[optB88-vdW] TaW₃ (Ama2) (remark: doubtful: it includes the strain energy of another functional's geometry): ΔE_f = 0.0 eV/atom
[r²SCAN] BaInP (P3m1): ΔE_f = -0.8 eV/atom
[PBEsol] BaCu₂Ni (R3̄m): ΔE_f = 0.0 eV/atom
[HSE06] BiCrCuO₆Sc (Cm): ΔE_f = -1.8 eV/atom
[mBEEF] MoSe₄V (P6̄m2) (remark: doubtful: it includes the strain energy of another functional's geometry): ΔE_f = -0.7 eV/atom
[r²SCAN] AsBr₃I₂Sn₄ (C2/m): ΔE_f = -0.6 eV/atom
[r²SCAN] AlGeLa (P6̄m2): ΔE_f = -0.8 eV/atom
[TM] Au₉LiPd₂ (P3̄m1): ΔE_f = -0.1 eV/atom
[r²SCAN] BaMo₂O₈Sr (Pm): ΔE_f = -2.7 eV/atom
[PBEsol] Hf₃O₈Zr (P2/m): ΔE_f = -3.6 eV/atom
[AM05] Sc₂Te (P4/nmm): ΔE_f = -0.7 eV/atom
[PET-MAD-S 1.6 (machine-learned potential)] BiGa₂Sr (P4/mmm): ΔE_f = -0.3 eV/atom